DFT results

With r2SCAN, we obtain for B₆N in R3̄m a density of 2.52 g/cm^3, a decomposition energy ΔEd (compound minus competing phases) of 25 meV per atom and a cohesive energy per atom of 6.33 eV per atom.
With HSE06, we obtain for RhPTe in P213 a computed band gap Eg of 1.3 eV.
With r2SCAN, from the optical spectrum, we obtain for Sc₂Ca₃S₅ in P6₃/mmc an intraband plasma frequency of 1.93 eV.
Calculations on Al₃Mn₂Ge in C2 (no spin) with r2SCAN yield a mean atomic volume of 13 Å3/atom.
With r2SCAN, for the best-conducting or the mean polarisation, we obtain for Li2Cu5S5 in R3m an energy of the first plasmon for the polarisation of highest conductivity or averaged over polarisations of 1.99 eV.
With r2SCAN, we obtain for Zn₉NaSi₂ in I4₁/amd a mean atomic volume of 16 Å3/atom.
With strained cells' stresses (r2SCAN+rVV10), we obtain for AgHg2AlTe4 in I-42m (temperature: 600, bands: hse06, carriers: holes, doping: 19) a longitudinal elastic stiffness given to AMSET of 66 GPa.
Calculations on Lu₂Tm₂Ba₃O₉ in R3 with HSE06 (remark: 4f levels left out) yield a computed minimum direct energy gap of 5.08 eV.